When the (100) surface of In2Al3P2As3 (C2) (9.1 Å film) is calculated with r²SCAN, the E_surf is 1.08 J m⁻².

When PbGeTeO6 (11-20) (P312) (7.7 Å film) is calculated with SevenNet-0 (machine-learned potential), the E_surf is 0.79 J m⁻².

When Mo3Ge2Si4 (I4/mmm) is calculated with r²SCAN, the calculated E_gap is 0.00 eV.

When the (10-11) surface of Pd2AuSi4 (R-3m) (10.0 Å film) is calculated with TM (remark: doubtful: it includes the strain energy of another functional's geometry), the E_surf is 1.03 J m⁻².

We ran r2SCAN+rVV10 on the (010) surface of ScNb2B4 (Immm) (8.4 Å film) and found that its density of states within about 0.2 eV of the Fermi energy is 0.600 states/eV per atom.

When Ti substituting for Zr in ZrTaC2 (R-3m) (1 in 8) is calculated with BEEF-vdW, the density of states within about 0.4 eV of the Fermi energy is 0.274 states/eV per atom.

When Ti2Pt3 (0 0 1) (Cmcm) (9.2 Å film) is calculated with SG4, the work function is 4.48 eV.

We ran HISS on YNiGe3 (1 0 0) (Cmmm) (4.0 Å film) and found that its work function is 4.57 eV.

We ran MACE-MPA-0 (machine-learned potential) on PtPd4 (1 1 0) (I4/m) (4.3 Å film) and found that its E_surf is 1.62 J m⁻².

We ran r2SCANh on Cu4As4ClF19 (P1) (remark: not the ground state; doubtful) and found that its calculated widest gap in the density of states around EF is 3.013 eV.

We ran HSE06 on CsSrBiBr6 (P312) and found that its calculated E_gap is 4.49 eV.

We ran MACE-MPA-0 (machine-learned potential) on a neutral titanium-site vacancy (V_Ti) in TiRhCu (I4mm) (27-atom cell, from the pure elements) and found that its energy of formation is 3.21 eV.